Simulation summary

Compound, System, Functional, Remark, Core-level Ga 2p binding-energy shift (relative to its element's mean in the defect-free film) [eV]
low-density amorphous InGaZnO4 (5.53 g/cm³), "Ga atom (neighbours O at 1.83, 1.84 and 1.88 Å; H at 1.65 Å; nearest metal In at 3.02 Å; 1.65 Å from the defect) at an O vacancy holding one H (charge +1; as H on metal; the missing O was bonded to 2 In, 1 Ga and 1 Zn; nearest metals Ga at 1.8 Å, In at 2.2 Å, In at 2.6 Å, Zn at 3.6 Å and Zn at 3.7 Å)", r2SCAN ΔSCF, "not checked against measurements; a learned potential made the glass; includes a lasting rearrangement of the glass; without the cell's charged background, about 0.2 eV higher per unit of positive charge", -0.03
amorphous Ga2O3, "Ga atom (with a share of the trapped electrons; neighbours O at 1.90, 1.91 and 1.92 Å; nearest metal Ga at 2.41 Å; 1.71 Å from the defect) at an O vacancy holding one H (charge -1; as H on metal; the missing O was bonded to 3 Ga; nearest metals Ga at 1.7 Å, Ga at 1.9 Å, Ga at 2.3 Å, Ga at 3.4 Å and Ga at 3.6 Å)", HSE06 ΔSCF on r2SCAN geometries, "not checked against measurements; a learned potential made the glass; metals trap two of the electrons, and in HSE06 such forms are almost never as stable as charge +1; without the cell's charged background, about 0.2 eV higher per unit of positive charge", -0.54